Computed values

1. low-density a-InGaZnO4 (5.24 g/cm³) with interstitial H, independent structural model 7 with 168 atoms: HSE06 + transition-state theory with r2SCAN prefactors (remark: a learned potential made the glass; the activation energy is too high, to judge by measurements) log10 D (cm²/s) at 100 °C, q = +1 -17.0, log10 D (cm²/s) at 200 °C, q = +1 -13.8, log10 D (cm²/s) at 300 °C, q = +1 -11.8, log10 D (cm²/s) at 400 °C, q = +1 -10.3